Calculated properties

Task: estimate the r2SCAN with HSE06 band edges result for F replacing S in Ag2Ga2SeS3 (C2, No. 5) (on the 4c site with fractional coordinates (0.25, 0.23, 0.29)).
Answer: free-to-bound emission linewidth at room temperature (hole capture in charge state -1) 0.34 eV

Q: What does DFT (r2SCAN) give for the (001) face of YAlGe (Cmcm, No. 63) (outermost layer Al, subsurface YGe)?
A: The E_vac − EF is 4.26 eV.

Task: estimate the PBE0 result for an Al–Y defect pair (Al(Ge)–Y(Ge)) in α-quartz GeO2 (remark: Al_Ge–Y_Ge can rearrange into a lower defect; the host may rearrange around Al_Ge–Y_Ge(+2); Y_Ge can rearrange into a lower defect; the host may rearrange around Y_Ge(+2); a lower state of Y_Ge(+2) may be missing).
Answer: pairing energy (positive = bound) for Al(Ge)⁰ + Y(Ge)²⁺ → (Al(Ge)–Y(Ge))²⁺ 0.62 eV

Q: What does hybrid DFT (HSE06) give for the (100) surface of CuP10 (P-1) (ending in 4 P over 3 P, from the bulk band edges)?
A: The ionization potential (IP) is 5.40 eV.